Task: estimate the HSE06 result for Cu substituting for Au in Pt3Au2 in P-3m1 (1 in 14).
Answer: density of states within about 0.4 eV of the Fermi level 0.637 states/eV per atom

Task: estimate the PBEsol result for Cs2SiH6 in P-3m1.
Answer: hole mass (harmonic mean over directions) 1.188 m_e, shear modulus (Hill average) 11.06 GPa, Young's modulus (Hill average) 27.21 GPa, elastic constant C11 45.93 GPa and elastic constant C12 13.11 GPa

Q: What does r²SCAN give for Rb2ReI6 in Fm-3m (remark: not the ground state; doubtful)?
A: The hole mass (harmonic mean over directions) is 0.864 m_e.

Q: What does PBEsol give for an ordered In0.75Al0.25As0.5Sb0.5(11-20) slab in P3m1 (10.9 Å film)?
A: The surface energy is 0.34 J/m².

Task: estimate the HISS result for an arsenopyrite-type RhP2(100) slab in P21/c (15.8 Å film).
Answer: calculated band gap 0.44 eV
As measured, bulk RhP2 (P21/c) has an optical gap of 1.0 eV (300 K, direct, approximate).

Q: What does r²SCAN give for an Ag1 Al1 S2(100) slab in Pna21 (16.4 Å film)?
A: The ionization potential is 6.19 eV.

Task: estimate the HSE06 result for an Ag1 Ba1 S2 Sc1 Se1(110) slab in Cmcm (11.5 Å film).
Answer: surface energy 0.38 J/m²

Task: estimate the BEEF-vdW result for a substitutional Pb impurity at the In site (Pb_In) (site 3 of 6) in As1 In6 Sb5 in P1 (1 in 18).
Answer: calculated gap between filled and empty levels 0.000 eV

Task: estimate the r²SCAN result for ordered LaCoGe0.5Si0.5 in P4mm.
Answer: volume 20.4 Å³ per atom

Task: estimate the r²SCAN+D3(BJ)-ATM result for a substitutional Au impurity at the In site (Au_In) in Bi2Te3-type In2Te3 in R-3m (7.14% Au).
Answer: density of states within about 0.4 eV of the Fermi level 0.332 states/eV per atom

Task: estimate the HSE06 result for a (110) film of BeSnSb2 (about 11 Å thick (on the ordered crystal's own axes), with As for the outermost Sb).
Answer: calculated band gap 0.47 eV

Q: What does HSE06 give for a substitutional Te impurity at the Ti site (Te_Ti) in ilmenite NiTiO3 (1 in 8) (remark: not the ground state)?
A: The calculated widest gap near the Fermi level is 2.574 eV, the calculated gap between filled and empty levels is 2.574 eV, the net spin moment of the cell is 16 μB and the largest spin moment on one atom is 1.742 μB.

Q: What does r²SCAN+rVV10 give for L12 TiPt3 in Pm-3m?
A: The density of states within about 0.4 eV of the Fermi level is 0.668 states/eV per atom.

Task: estimate the PBEsol result for an Ag1 Cu9(100) slab in C2/m (4.0 Å film).
Answer: work function 4.39 eV

Q: What does PBEsol give for C1 Si5 Sn2 in Cm?
A: The volume is 20.1 Å³ per atom.

Task: estimate the r²SCAN+SOC result for a neutral Mg antisite on the Ru site (Mg_Ru) in B1 Ga2 Mg3 Ru3 in P-62m (27-atom cell).
Answer: density of states within about 0.4 eV of the Fermi level 0.351 states/eV per atom

Q: What does r²SCAN+D3(BJ) give for a two-dimensional (2D) nanosheet of Cu2 S5 Sb2 in C2/m (1 layer)?
A: The energy of formation is -0.21 eV per atom.

Q: What does HSE06 give for a La1 O1 Se2 V1(010) slab in C2/m (7.8 Å film)?
A: The largest spin moment on one atom is 2.306 μB.

Task: estimate the SevenNet-l3i5 (machine-learned potential) result for ordered Mg0.5Cd1.5Cu3Ga in P3m1.
Answer: bulk modulus 103 GPa

Task: estimate the PBEsol result for a Pb4 Se1 Sn1 Te4(11-20) slab in R-3m (6.7 Å film).
Answer: surface energy 0.51 J/m²

Task: estimate the r²SCAN result for a substitutional Nb impurity at the In site (Nb_In) in In1 Ni3 in P63/mmc (1 in 6) (remark: doubtful: it includes the strain energy of another functional's geometry).
Answer: substitution energy -0.82 eV

Task: estimate the EV93 result for a neutral Zn vacancy defect (v_Zn) (site 4 of 4) in S1 Se6 Zn7 in Imm2 (28-atom cell) (remark: doubtful).
Answer: net spin moment of the cell 0.274 μB and largest spin moment on one atom 0.079 μB

Q: What does r²SCAN+SOC give for an As1 Ga3 N1 Sb1(010) slab in Cm (5.7 Å film)?
A: The electron affinity is 4.37 eV.

Task: estimate the PBEsol result for a substitutional Mn impurity at the Co site (Mn_Co) (9-fold site) in Co1 Zn1 Zr1 in P31m (1 in 9).
Answer: density of states within about 0.4 eV of the Fermi level 0.889 states/eV per atom